First-principles data

HSE06 with spin–orbit coupling run on Cd₃TeO₆ (cadmium orthotellurate) [R3̄], negative charge carriers (e⁻) finished: Seebeck coefficient S at room temperature and doping concentration 1e+18 cm⁻³ = -320 μV/K, Seebeck coefficient S at room temperature and doping concentration 1e+19 cm⁻³ = -141 μV/K, Seebeck coefficient S at room temperature and doping concentration 1e+20 cm⁻³ = -38 μV/K